| crystal | symmetry | case | functional | result |
|---|---|---|---|---|
| C₂H₃AgClN | P2₁/m | pressurized to 1.5 GPa | HSE06+D3 | a-axis length 3.781 Å; length of lattice vector b 6.181 Å; c 8.940 Å; calculated density 2.957 g cm⁻³; mean NN distance 1.386 Å; shortest Ag–neighbor distance in the first coordination shell 2.044 Å |
| HfZrSnSe₆ | P3m1 | - | DFT (PBEsol) | a-axis length 4.685 Å; c 11.54 Å; calculated density 6.528 g cm⁻³; mean NN distance 2.729 Å; shortest Zr–neighbor distance in the first coordination shell 2.625 Å; longest Zr–X distance (X = first-shell neighbor) 2.906 Å |